Calculated properties

| formula | symmetry | case | theory | remark | ¹¹⁵In isotropic hyperfine constant [MHz] | ¹¹⁵In dipolar hyperfine coupling T (A∥ = A_iso + 2T) [MHz] |
|---|---|---|---|---|---|---|
| monoclinic Ga2O3 | - | indium incorporated on the gallium sublattice neighboring zinc incorporated on the gallium sublattice, charge 0, spin 1/2, on the Ga site with 4 O at a mean 1.84 Å and the Ga site with 6 O at a mean 2.00 Å, about Cs symmetry, nucleus: In with 6 O at 2.07 to 2.20 Å, part of the defect, 3.7 Å from the atom with the most spin | DFT-HSE06 | the isotropic part lacks core polarization | -6.11 | -0.24 |
| zinc-blende InP | F-43m | O on P's site next to Si on In's site, charge +1, spin 1/2, about Cs symmetry, nucleus: In with 4 P at 2.55 to 2.58 Å, 4.17 Å from the atom with the most spin, mean of 2 alike | DD-PBE0 on HSE06 geometries | this charge is never the stable one; the isotropic part lacks core polarization | 53.2 | 3.48 |
| GaN | - | calcium incorporated on the gallium sublattice neighboring indium incorporated on the gallium sublattice, charge 0, spin 1/2, about C1 symmetry, nucleus: In with 4 N at 2.07 to 2.12 Å, part of the defect, 4.89 Å from the atom with the most spin | PBEsol on HSE06 geometries | the isotropic part lacks core polarization | -8.87 | 0.43 |
| bixbyite In2O3 | Ia-3 | Mg on In's site next to Sn on In's site, charge +1, spin 1/2, on the In site with 6 O at a mean 2.18 Å and the In site with 6 O at a mean 2.19 Å, about C1 symmetry, nucleus: In with 5 O at 2.09 to 2.19 Å, 2.6 Å from the atom with the most spin | DD-PBE0 on HSE06 geometries | the isotropic part lacks core polarization | -181 | 1.16 |
| ZnGaInO4 | No. 10 | iridium incorporated on the gallium sublattice, Ga and Zn ordered in rows, charge 0, spin 1, about Cs symmetry, nucleus: In with 6 O at 2.15 to 2.23 Å, 3.65 Å from the atom with the most spin, mean of 2 alike | DD-PBE0 on HSE06 geometries | the isotropic part lacks core polarization | 2.76 | 0.48 |
| monoclinic HfO2 | No. 14 | indium incorporated on the hafnium sublattice neighboring zirconium incorporated on the hafnium sublattice, charge +1, spin 1, about C1 symmetry, nucleus: In with 6 O at 2.08 to 2.33 Å, part of the defect, 2.2 Å from the atom with the most spin | DD-PBE0 on HSE06 geometries | the isotropic part lacks core polarization | -104 | 1.62 |
| rutile SnO2 | P42/mnm | In on Sn's site next to Nb on Sn's site, charge +1, spin 1/2, about Cs symmetry, nucleus: In with 6 O at 2.09 to 2.28 Å, part of the defect, 2.28 Å from the atom with the most spin | r2SCAN on HSE06 geometries | the isotropic part lacks core polarization | -54.6 | -1.82 |